Simulation summary

Experiment gives SiC (α (hexagonal), P63mc) an electron affinity of 3.3 eV. HSE06 predicts that the 14H-SiC (10-11) surface (terminated by SiC (out of Si3C3) over Si, C (out of SiC), Si (out of SiC), C, Si2C2 (out of Si3C3), Si, SiC, C, Si, C, SiC2 (out of Si2C2) and Si3C3, from the bulk band edges) has an electron affinity χ of 3.30 eV.